(100) orthorhombic KCN surface (space group Pmmn), terminated by a half-occupied layer of KCN over KCN; r2SCAN; surface formation energy: 0.19 J/m²